Formula; System; Theory; Remark; Result
intragranular diffusion of W in bulk Ru; -; RPBE; the same calculation in r2SCAN missed its lab check; "E(substitutional W) − E(most stable W state there) 0.00 eV; energy of the W–vacancy pair on the Ru lattice sites above the W ground-state configuration there 2.64 eV"
W interface diffusion at the Mo(110) ∥ TiN(111) CSL interface (Ti termination); 14:13 supercell match, relative rotation 0.8°, with the strain (0.2% and -2.7%) applied to TiN; RPBE; "the same calculation in r2SCAN missed its lab check; an idealized interface"; "E(substitutional W) − E(most stable W state there) 0.00 eV; energy of the W–vacancy pair on the Mo lattice sites above the W ground-state configuration there 2.68 eV"